With r2SCAN, we obtain for Cl-doped amorphous In-Ga-O (one Cl_O, In:Ga = 3:1) (at an O position whose bonds to In were 2.15, 2.16, 2.17 and 2.21 Å long before the defect was created) (remark: a learned potential made the glass; not checked against measurements; one site in one model; includes a lasting rearrangement of the glass) a reaction energy of filling the O vacancy (negative if favourable) (from ½Cl2, charge 0 when empty and +1 when filled, Fermi level at the conduction band minimum) of -2.51 eV and a reaction energy of filling the O vacancy (negative if favourable) (from ½Cl2, charge +2 when empty and +1 when filled, Fermi level at the conduction band minimum) of -2.17 eV. Calculations on F on O's site in amorphous In-Zn oxide (In:Zn = 1:2) (at an O site originally bonded to Zn at 1.92 Å, Zn at 1.99 Å, Zn at 2.08 Å, In at 2.10 Å) with HISS (remark: a learned potential made the glass; not checked against measurements; one site in one model) yield a reaction energy of filling the O vacancy (negative if favourable) (from ½F2, charge 0 when empty and +1 when filled, Fermi level at the conduction band minimum) of -4.09 eV and a reaction energy of filling the O vacancy (negative if favourable) (from ½F2, charge +2 when empty and +1 when filled, Fermi level at the conduction band minimum) of -4.55 eV.